DFT results

crystal; system; method; remark; result
(2×1)-reconstructed Si(100) surface with each dimer capped by one OH and one H and all OH on the same side of the row; "band of the rock of CH2 bonded to C and N (mixed with the rock of CH3 bonded to C; rock of CH3 bonded to N; the higher in wavenumber of 2 such; one mode per cell) at the reacting site after the step O-H* + Hf(NEtMe)4 → O-Hf(NEtMe)3* + HNEtMe, computational cell 1.2 nm² in area"; r2SCAN+rVV10; "not checked against measurements; this method's intensities are noisy on Si and Ge, and weak ones by twofold or more; the product may have lower forms"; infrared intensity (per cell, field normal to the surface) 2.6 km/mol
α-SnO; point defect Liᵢ; DFT-HSE06; -; distance from the Li atom to its nearest neighbour, O (charge +1) 2.14 Å
the aqueous cleavage of the Si-Ge bond of Si(OSiH3)2(GeH3)-GeH3 (a cluster model of SiGe under its native oxide) by F⁻; 3 further explicit waters, etchant at 1 mol/L, associative path; LC-ωPBE-D3(BJ)/SMD//B3LYP-D4; this method missed its lab check; "Gibbs energy of the reactant complex relative to the separated reactants (25 °C) 44.2 kJ/mol; Gibbs energy of the first intermediate relative to the separated reactants (adduct, 25 °C) 35.5 kJ/mol; Gibbs energy of the second transition state relative to the separated reactants (Si-Ge breaks, 25 °C) 62.1 kJ/mol; Gibbs energy of the second intermediate relative to the separated reactants (with the bond broken and a new group on the center, 25 °C) 41.2 kJ/mol; Gibbs energy of the third intermediate relative to the separated reactants (with the bond broken and a new group on the center, 25 °C) 63.3 kJ/mol; Gibbs energy of the product complex relative to the separated reactants (25 °C) -57.2 kJ/mol"
the reaction CH2OH* → HCHO* + H* on Ni/Si-terminated NiSi(111); -; r2SCAN+rVV10//rev-vdW-DF2; the same calculation in rev-vdW-DF2 missed its lab check; activation barrier from the adsorbed reactant 0.31 eV